Calculated properties

- W2CoPt (Pmm2), at 8 GPa: revTPSS calculated band-gap energy 0.0 eV
- SnO$_{2}$ (P3$_{2}$21, no. 154): r²SCANh calculated band-gap energy 3.1 eV [measured: SnO2 (P42/mnm): band gap = 3.6 eV (n-type)]
- MoReC2Te2 (P2/m): DFT (LDA) calculated band-gap energy 0.0 eV
- Ga$_{3}$PAsSb (Imm2, no. 44): rev-vdW-DF2 calculated band-gap energy 0.0 eV
- Zr$_{5}$TiN$_{6}$ (Pmmm, no. 47), -3% biaxial (001) strain at constant perpendicular cell length: rSCAN calculated band-gap energy 0.0 eV
- TiCr$_{3}$Al$_{2}$C$_{2}$ (P3m1, no. 156), under +1.12% shear between [1$\bar{1}$00] and [11$\bar{2}$0]: DFT (PBE) calculated band-gap energy 0.0 eV
- CdHgSe2 (P-4m2): B3LYP calculated band-gap energy 1.0 eV
- Ti8CN7 (Cmmm): DFT (PBEsol) calculated band-gap energy 0.0 eV
- YAuO3 (R32): hybrid DFT (HSE06) calculated band-gap energy 0.0 eV
- anhydrite II (CaSO$_{4}$): SCAN calculated band-gap energy 6.8 eV
- ordered SbTe$_{0.5}$Se$_{0.5}$ (P3m1, no. 156): DFT (LDA) (remark: doubtful: the gap is so narrow that the bands may be crossed or inverted) calculated band-gap energy 0.1 eV
- HfTiO4 (Pmmm), +1% biaxial strain in the (001) plane: DFT (PBE) calculated band-gap energy 1.8 eV [measured: HfTiO4 (orthorhombic, Pbcn): optical gap = 3.42 eV (film, as deposited, indirect allowed transition, XPS Hf:Ti 0.48:0.52, optical absorption)]